[rev-vdW-DF2] bare RuAl(110), ordered monolayer of the carboxylic acid C12H25NO2 (R-COOH → RCOO* + ½ H2, R = 11-aminoundecyl), 3.99 molecules per nm², 1 per cell (remark: r2SCAN+rVV10's magnetism here may be an artefact): number of gauche defects in the tails = 0 per cell, average number of bonds formed with the substrate = 2 per molecule, length of the bond between the molecule's oxygen atom and the surface aluminum atom = 1.91 angstrom, length of the bond between the molecule's oxygen atom and the surface ruthenium atom = 2.13 angstrom
[rev-vdW-DF2] bare Pt(111), ordered monolayer of the phosphonic acid C6H6F9O3P (R-PO(OH)2 → RPO3H* + ½ H2, R = 1H,1H,2H,2H-perfluorohexyl), 3 molecules per nm², 1 per cell: number of gauche defects in the tails = 0 per cell, average number of bonds formed with the substrate = 2 per molecule, mean d(O_mol–Pt_surf) = 2.16 angstrom